DFT results

* Rb2SnCd2Te4 in #12: DFT (PBEsol) mean atomic volume 35 Å^3/atom
* Ni6AlSi in #123: r2SCAN+rVV10 mean atomic volume 11 Å^3/atom
* Ba2Ca6Zn3Ag in #107: DFT (r2SCAN) mean atomic volume 33 Å^3/atom
* Zr4NiCu in #123: hybrid DFT (HSE06) mean atomic volume 19 Å^3/atom